First-principles data

compound & symmetry & system & functional & result & observed \\
\hline
RbInO & C2/m & - & optB86b-vdW & volume 24.6 Å³ per atom & - \\
InP, doped with 10^18 cm⁻³ Mg, grown at 1000 °C with anion share 0.25 & - & - & VASP (PBEsol with hybrid band edges) & log10 of the holes per cm³ 17.85; acceptor level 0.0331 eV; log10 of the solubility per cm³ 20.10; supersaturation -0.477 eV & - \\
tetragonal PtLiK & #129 & - & DFT-HSE06 & calculated least direct gap 1.24 eV & - \\
trigonal CaRa$_{2}$F$_{6}$ & #147 & - & r²SCAN+rVV10 & formation energy -4.15 eV per atom & - \\
tetragonal CdCa$_{2}$N$_{2}$ & #139 & - & r²SCAN+rVV10 & formation energy -0.73 eV per atom & - \\
tetragonal Ir$_{5}$Mg$_{2}$B$_{2}$As & #127 & - & DFT-r2SCAN & calculated band gap 0.00 eV & - \\
orthorhombic NiAcGe$_{2}$ & #63 & - & DFT-r2SCAN & formation energy -0.67 eV per atom & - \\
ilmenite-type magnesium titanate & - & - & DFT-HSE06 & calculated band gap 5.32 eV & band gap = 3.7 eV (geikielite) \\
monoclinic UPb$_{2}$O$_{5}$ & #10 & - & DFT-r2SCAN & magnetic moment 0.00 μB per atom & - \\
orthorhombic potassium orthovanadate & #62 & spin-unpolarized & DFT-r2SCAN & density 2.78 g/cm³; cohesive energy 4.69 eV/atom & - \\
tetragonal ZnIrLaGe$_{2}$(101) surface & #129 & - & learned potential, on a structure that it relaxed and DFT didn't & adsorption energy of C by a learned potential, which relaxed the structure 2.56 eV; adsorption energy of CH3 by a learned potential, which relaxed the structure 0.50 eV; adsorption energy of C less that of CH3 by a learned potential, which relaxed the structure 2.05 eV & - \\
tetragonal Ir$_{2}$BaP$_{2}$ & #139 & - & DFT-r2SCAN & density 9.70 g/cm³; cohesive energy 5.59 eV/atom; states at Fermi level 0.49 per eV per atom & - \\
TiN: the TiN(001) surface with 1 Cl, 1 O and 1 H added, and 1 Ti removed, structure fdc45f & - & - & DFT-r2SCAN & energy from the start 0.10 eV & - \\
tetragonal PbSi$_{2}$O$_{6}$ & #136 & - & r²SCAN+rVV10 & magnetic moment 0.00 μB per atom & - \\
orthorhombic NiCuF$_{4}$ & #65 & - & DFT-r2SCAN & magnetic moment 0.00 μB per atom & - \\
tetragonal PdHfSrLi & #129 & - & DFT-r2SCAN & density 6.47 g/cm³; energy above competing phases 80 meV/atom; states at Fermi level 0.45 per eV per atom & - \\
monoclinic Cu$_{4}$K$_{3}$Se$_{4}$ & #10 & - & DFT-PBE & volume 24.8 Å³ per atom & - \\
cubic MgCaCs$_{2}$Cl$_{6}$ & #225 & - & r²SCAN+rVV10 & magnetic moment 0.00 μB per atom & - \\
F-Si(O)-Si-OH dimer structure & - & - & Quantum ESPRESSO (PBE, equivalent core) & O 1s shift -0.11 eV; Si 2p shift of the left atom 1.42 eV; Si 2p shift of the right atom 0.72 eV & - \\
monoclinic PdLi$_{2}$Cl$_{6}$(001) surface & #12 & - & HSE06, with the vacuum from r²SCAN+rVV10 & ionisation energy by HSE06 8.76 eV; electron affinity by HSE06 at the most stable face 6.04 eV & - \\
orthorhombic Zn$_{2}$SrSi$_{2}$O$_{7}$ & #63 & ion: H, by: interstitial, directions: 3 & r²SCAN (on a learned potential's structures, which DFT didn't relax again where its forces were small, with any size correction from that potential's own relaxations) & migration barrier for interstitial H in all three directions 1.05 eV & - \\
BiIO6 & P312 & - & r²SCAN+rVV10 & volume 15.4 Å³ per atom & - \\
GaP, doped with 10^19.5 cm⁻³ Zn, grown at 620 °C with anion share 0.55 and 10^0 bar of hydrogen & - & - & VASP (PBEsol with hybrid band edges) & log10 of the holes per cm³ 18.54; acceptor level 0.0451 eV; supersaturation 0.0769 eV & - \\
orthorhombic AlErB$_{4}$ & #65 & - & DFT-r2SCAN & volume 10.0 Å³ per atom & - \\